Calculated properties

r2SCAN+rVV10 predicts that the reaction Ga(C2H5)3(g) → Ga(C2H5)2* + C2H5* (dissociative adsorption; Ga(C2H5)2 goes to the P atom and C2H5 to the In atom) at two bonded surface atoms (bare In and bare P) on clean InP(111)A-2×2 (1.80 nm² cell) has a q_Bader of the reacting In atom at the TS of 0.96 e, a q_Bader of the reacting P atom at the TS of -0.96 e, a q_Bader of the reacting Ga atom at the TS of 1.21 e and a q_Bader of the reacting C atom at the TS of -0.41 e.